First-principles data

At the PBEsol level, a 2D form of Y2CNIBr (on the lattice of La2CNIBr) shows a density of states within about 0.2 eV of the Fermi level of 0.209 states/eV per atom.
At the RPBE+D3 level, Be2Si (Fm-3m) (+1% biaxial strain in the (001) plane) shows a volume of 12.1 Å³/atom.
According to PBEsol, ordered In0.5Ga0.5P0.5As0.5 (#24) (-1% uniaxial strain along [010]) has a lattice constant a of 5.768 Å, a lattice constant b of 5.694 Å, a lattice constant c of 11.63 Å, a density of 5.053 g/cm³, a mean distance to the nearest neighbour of 2.441 Å and a shortest distance from Ga to its first shell of neighbours of 2.382 Å.
At the HSE06@PBE level, ordered Ga0.5Al0.5Se0.75S0.25 (#156) (at 3 GPa) shows a calculated smallest direct gap of 2.513 eV.
According to PBE, Ge3N4 (P31c) (+4.5% biaxial strain in the (0001) plane) has a calculated smallest direct gap of 1.212 eV.
At the MACE-MPA-0 (machine-learned potential) level, Hf4Zr2NbN7 (#12) (-1.5% uniaxial strain along [001]) shows a volume of 11.7 Å³/atom.
At the PBEsol level, normal spinel magnesium orthostannate (at 10 GPa) shows a volume of 10.6 Å³/atom.
According to PBE, Mn4O3S3 (R32) has a volume of 13.2 Å³/atom.
At the HSEsol level, a 2D form of P2Se3 (diphosphorus triselenide) (+2% uniaxial strain in its plane, at right angles to a shortest lattice vector) shows an electron affinity of 3.38 eV.
According to PBE, GePb7C7Sn (#156) (remark: doubtful: it includes the strain energy of another functional's geometry) has a formation energy of 1.27 eV/atom.
According to rigid-ion Morse (force field), Ba2TiSnO6 (#123) (-3% biaxial strain in the (110) plane, other dimensions held) has an energy relative to the unstrained cell of 31.70 meV/atom and a mean in-plane stress, positive in tension of -13.57 GPa.
At the PET-OMat-S (machine-learned potential) level, Si4C3Ge (#186) (-4.5% uniaxial strain along [0001]) shows a volume of 12.4 Å³/atom.
At the LDA level, alpha-AlF3 (R-3c) (remark: doubtful: it includes the strain energy of another functional's geometry) shows an energy relative to the Pm-3m structure of -14.43 meV/atom.
According to LDA, In2GaSe2S2 (#156) (at 2 GPa) has a density of states within about 0.2 eV of the Fermi level of 0.431 states/eV per atom.
According to AM05, Li2NbBiSe6 (#148) has a formation energy of -0.54 eV/atom.
At the revPBE level, ordered CdS0.75Se0.25 (#25) (+1.6% biaxial strain in the (001) plane) shows a calculated band gap of 0.91 eV.